Relaxed structures from a DFT study of C on O's site next to Si on Ga's site in Ga2O3 (C2/m); at a 4-fold site of O and a 4-fold site of Ga

They can include metastable forms, forms that only their symmetry keeps from distorting, and reference structures, such as a clean host or a free molecule. Many lattices were held, and may come from another functional. Learned potentials proposed many of the starting structures, and made any amorphous part.

A supercell with the defect (1 C, 31 Ga, 47 O and 1 Si atoms, charge -1), relaxed in r2SCAN:
80
Lattice="-7.5171 -1.5199 5.6388 -6.1283 7.5996 -0.0022 -4.7395 -7.5996 -5.6432" pbc="T T T"
O -8.844 -3.054 -5.294
Ga -6.944 -6.084 -4.587
Ga -6.953 -3.042 -4.601
O -5.038 -6.073 -4.296
O -11.162 -1.539 -4.313
Ga -10.196 -0.009 -4.02
Ga -10.151 -3.031 -3.948
O -7.32 -1.506 -3.451
O -7.281 -7.61 -3.427
O -7.293 -4.556 -3.424
O -9.761 -0.073 -2.266
O -9.762 3.125 -2.275
O -9.651 -6.091 -2.193
O -9.675 -3.043 -2.184
O -3.605 -1.481 -2.21
Ga -12.973 -3.087 -1.713
Ga -6.866 -1.452 -1.672
Ga -6.78 -4.54 -1.65
Ga -12.913 0.002 -1.648
Si -6.832 1.529 -1.643
O -5.875 0.147 -1.46
O -5.866 2.907 -1.453
O -11.946 -4.587 -1.37
O -5.855 -2.965 -1.397
O -11.991 -1.566 -1.39
O -11.911 1.528 -1.387
Ga -9.934 1.528 -1.128
Ga -10.031 -7.605 -1.048
Ga -10.028 -4.567 -1.046
Ga -3.942 -3.022 -1.047
Ga -10.074 -1.524 -1.029
Ga -3.91 0.019 -1.041
O -14.297 -3.061 -0.373
O -8.167 -1.587 -0.374
O -2.02 0.016 -0.362
C -8.112 1.523 -0.431
O -8.169 4.649 -0.402
O -8.133 -4.577 -0.35
O -14.262 0 -0.311
O -4.104 -1.466 0.341
O -10.284 -0.112 0.344
O -10.284 3.156 0.331
O -10.189 -6.105 0.37
O -10.217 -3.085 0.362
O -16.326 -1.501 0.364
O -4.089 1.525 0.355
Ga -8.312 0.083 0.943
Ga -8.313 2.956 0.937
Ga -8.319 -3.016 1.041
Ga -14.449 -1.52 1.047
Ga -8.33 6.059 1.027
Ga -14.43 1.531 1.058
O -12.572 -4.536 1.329
O -6.423 -3.032 1.408
O -12.569 -1.525 1.382
O -6.382 -0.02 1.44
O -12.535 1.516 1.386
O -6.38 3.056 1.429
Ga -11.582 -6.056 1.612
Ga -11.559 -3.035 1.65
Ga -5.402 -1.531 1.685
Ga -11.54 -0.013 1.664
Ga -5.428 1.518 1.676
Ga -11.539 3.045 1.653
O -8.67 -4.559 2.204
O -8.676 -1.49 2.174
O -8.684 4.517 2.153
O -14.716 0.008 2.35
O -8.785 1.518 2.255
O -11.065 -0.004 3.44
O -11.125 3.02 3.447
O -11.033 6.063 3.456
Ga -8.216 -1.527 3.942
Ga -8.219 1.496 3.97
Ga -14.345 3.006 3.977
O -7.201 -0.018 4.279
O -13.342 4.54 4.253
Ga -11.422 1.5 4.592
Ga -11.437 4.548 4.595
O -9.55 1.516 5.299

A supercell with the defect (1 C, 31 Ga, 47 O and 1 Si atoms, charge -1), relaxed in HSE06:
80
Lattice="-7.5171 -1.5199 5.6388 -6.1283 7.5996 -0.0022 -4.7395 -7.5996 -5.6432" pbc="T T T"
O -8.838 -3.055 -5.285
Ga -6.937 -6.085 -4.586
Ga -6.948 -3.043 -4.602
O -5.03 -6.074 -4.3
O -11.154 -1.539 -4.318
Ga -10.155 -3.033 -3.953
Ga -10.199 -0.011 -4.024
O -7.298 -1.507 -3.451
O -7.255 -7.609 -3.427
O -7.268 -4.557 -3.424
O -9.783 -0.072 -2.269
O -9.784 3.127 -2.276
O -9.675 -6.091 -2.193
O -9.701 -3.04 -2.186
O -3.633 -1.481 -2.211
Ga -12.964 -3.084 -1.71
Ga -6.864 -1.455 -1.671
Ga -6.776 -4.54 -1.649
Ga -12.907 0.004 -1.646
Si -6.834 1.529 -1.64
O -5.885 0.146 -1.452
O -11.95 -4.586 -1.365
O -5.861 -2.966 -1.391
O -11.996 -1.563 -1.384
O -11.916 1.529 -1.381
O -5.875 2.908 -1.445
Ga -9.934 1.529 -1.142
Ga -10.033 -7.605 -1.049
Ga -10.03 -4.564 -1.049
Ga -3.947 -3.023 -1.043
Ga -10.078 -1.52 -1.027
Ga -3.909 0.018 -1.042
O -8.136 -4.577 -0.361
O -14.299 -3.063 -0.385
O -8.17 -1.59 -0.385
O -2.019 0.017 -0.373
C -8.123 1.524 -0.431
O -8.172 4.655 -0.414
O -14.263 0 -0.32
O -10.283 3.169 0.348
O -10.186 -6.105 0.379
O -10.217 -3.087 0.374
O -16.322 -1.502 0.373
O -4.1 -1.462 0.352
O -10.284 -0.125 0.359
O -4.083 1.524 0.362
Ga -8.313 0.086 0.944
Ga -8.313 2.953 0.943
Ga -8.318 -3.012 1.042
Ga -14.447 -1.522 1.048
Ga -8.324 6.056 1.027
Ga -14.427 1.535 1.056
O -12.566 -4.538 1.325
O -6.42 -3.029 1.404
O -12.569 -1.528 1.378
O -6.374 -0.017 1.434
O -12.532 1.515 1.381
O -6.37 3.054 1.423
Ga -11.584 -6.057 1.61
Ga -11.566 -3.037 1.649
Ga -5.409 -1.528 1.681
Ga -11.55 -0.015 1.662
Ga -5.43 1.518 1.672
Ga -11.55 3.047 1.651
O -8.646 -4.558 2.204
O -8.651 -1.491 2.178
O -8.655 4.519 2.156
O -8.761 1.517 2.262
O -14.704 0.009 2.352
O -11.092 -0.005 3.437
O -11.148 3.015 3.445
O -11.058 6.062 3.453
Ga -8.205 -1.528 3.944
Ga -8.21 1.496 3.975
Ga -14.345 3.006 3.977
O -7.204 -0.017 4.285
O -13.346 4.538 4.257
Ga -11.422 1.497 4.589
Ga -11.438 4.544 4.59
O -9.549 1.515 5.29

A supercell with the defect (1 C, 31 Ga, 47 O and 1 Si atoms, charge -1), relaxed in PBEsol:
80
Lattice="-7.5171 -1.5199 5.6388 -6.1283 7.5996 -0.0022 -4.7395 -7.5996 -5.6432" pbc="T T T"
O -8.842 -3.054 -5.295
Ga -6.941 -6.084 -4.584
Ga -6.95 -3.042 -4.599
O -5.034 -6.074 -4.295
O -11.158 -1.54 -4.314
Ga -10.195 -0.011 -4.017
Ga -10.15 -3.033 -3.948
O -7.326 -1.507 -3.452
O -7.285 -7.61 -3.428
O -7.298 -4.557 -3.424
O -9.751 -0.071 -2.265
O -9.753 3.122 -2.273
O -9.645 -6.091 -2.193
O -9.668 -3.041 -2.184
O -3.598 -1.483 -2.21
Ga -6.781 -4.54 -1.651
Ga -12.972 -3.086 -1.714
Ga -6.87 -1.455 -1.674
Ga -12.913 0.003 -1.65
Si -6.836 1.529 -1.642
O -5.875 0.14 -1.459
O -5.865 2.913 -1.452
O -11.948 -4.586 -1.371
O -5.857 -2.966 -1.399
O -11.992 -1.565 -1.393
O -11.913 1.528 -1.388
Ga -10.032 -7.604 -1.051
Ga -9.939 1.527 -1.125
Ga -10.03 -4.566 -1.049
Ga -3.944 -3.024 -1.049
Ga -10.076 -1.523 -1.031
Ga -3.909 0.017 -1.044
O -14.295 -3.061 -0.373
O -8.168 -1.584 -0.372
O -2.018 0.015 -0.362
C -8.12 1.524 -0.42
O -8.169 4.646 -0.4
O -8.133 -4.575 -0.349
O -14.261 0.001 -0.313
O -4.103 -1.468 0.341
O -10.288 -0.11 0.343
O -10.288 3.155 0.331
O -10.19 -6.105 0.369
O -10.219 -3.083 0.363
O -16.327 -1.501 0.362
O -4.087 1.524 0.353
Ga -8.314 0.083 0.948
Ga -8.314 2.956 0.943
Ga -8.319 -3.014 1.044
Ga -14.448 -1.522 1.046
Ga -8.328 6.058 1.03
Ga -14.429 1.533 1.058
O -12.568 -4.538 1.329
O -6.422 -3.028 1.409
O -12.568 -1.527 1.382
O -6.38 -0.017 1.441
O -12.534 1.517 1.387
O -6.377 3.055 1.429
Ga -11.58 -6.057 1.615
Ga -11.56 -3.037 1.652
Ga -5.403 -1.528 1.686
Ga -11.544 -0.013 1.665
Ga -5.426 1.519 1.675
Ga -11.543 3.048 1.655
O -8.675 -4.558 2.203
O -8.682 -1.488 2.174
O -8.687 4.515 2.153
O -14.722 0.008 2.342
O -8.795 1.518 2.258
O -11.062 -0.005 3.439
O -11.119 3.021 3.446
O -11.026 6.063 3.455
Ga -8.214 -1.527 3.94
Ga -8.217 1.497 3.969
Ga -14.348 3.007 3.975
O -7.203 -0.017 4.279
O -13.345 4.54 4.251
Ga -11.42 1.5 4.588
Ga -11.439 4.548 4.592
O -9.547 1.515 5.3

A supercell with the defect (1 C, 31 Ga, 47 O and 1 Si atoms, charge -1), relaxed in RPBE:
80
Lattice="-7.5171 -1.5199 5.6388 -6.1283 7.5996 -0.0022 -4.7395 -7.5996 -5.6432" pbc="T T T"
O -8.856 -3.055 -5.307
Ga -6.955 -6.085 -4.573
Ga -6.96 -3.043 -4.592
O -5.045 -6.075 -4.282
O -11.17 -1.541 -4.3
Ga -10.194 -0.011 -4.015
Ga -10.143 -3.03 -3.942
O -7.337 -7.611 -3.418
O -7.345 -4.556 -3.416
O -7.371 -1.507 -3.448
O -9.695 -0.075 -2.274
O -9.697 3.122 -2.284
O -9.598 -6.09 -2.202
O -9.613 -3.042 -2.19
O -3.544 -1.482 -2.218
Ga -6.783 -4.54 -1.651
Ga -12.984 -3.09 -1.721
Ga -6.878 -1.449 -1.677
Ga -12.917 0.004 -1.649
Si -6.836 1.529 -1.639
O -5.87 0.146 -1.47
O -5.86 2.907 -1.461
O -11.943 -4.588 -1.382
O -5.849 -2.961 -1.419
O -11.985 -1.569 -1.414
O -11.902 1.528 -1.405
Ga -10.024 -7.603 -1.061
Ga -10.019 -4.568 -1.058
Ga -3.934 -3.024 -1.064
Ga -3.903 0.017 -1.05
Ga -9.919 1.526 -1.125
Ga -10.068 -1.525 -1.041
O -14.286 -3.059 -0.36
O -8.156 -1.58 -0.356
C -8.099 1.523 -0.414
O -8.161 4.641 -0.385
O -8.121 -4.574 -0.335
O -14.251 0.002 -0.299
O -2.012 0.013 -0.346
O -10.226 -3.082 0.348
O -4.119 -1.469 0.326
O -10.298 -0.096 0.321
O -4.103 1.524 0.345
O -10.298 3.142 0.306
O -10.196 -6.107 0.358
O -16.337 -1.5 0.352
Ga -8.318 0.085 0.946
Ga -8.319 2.956 0.938
Ga -8.342 6.059 1.043
Ga -8.327 -3.015 1.055
Ga -14.455 -1.521 1.056
Ga -14.437 1.533 1.07
O -12.575 -4.538 1.341
O -6.427 -3.031 1.423
O -12.57 -1.525 1.393
O -12.538 1.518 1.401
O -6.393 -0.021 1.467
O -6.392 3.061 1.453
Ga -11.577 -6.059 1.614
Ga -11.552 -3.037 1.652
Ga -5.396 -1.53 1.69
Ga -11.532 -0.011 1.667
Ga -5.429 1.52 1.677
Ga -11.528 3.046 1.656
O -8.723 -4.557 2.213
O -8.734 -1.485 2.178
O -8.748 4.512 2.156
O -8.848 1.52 2.257
O -14.758 0.008 2.359
O -11.016 -0.006 3.435
O -11.073 3.024 3.442
O -10.977 6.064 3.45
Ga -8.226 -1.527 3.937
Ga -8.225 1.495 3.958
Ga -14.352 3.003 3.977
O -13.34 4.541 4.242
O -7.199 -0.018 4.27
Ga -11.413 1.502 4.582
Ga -11.432 4.552 4.588
O -9.538 1.515 5.31
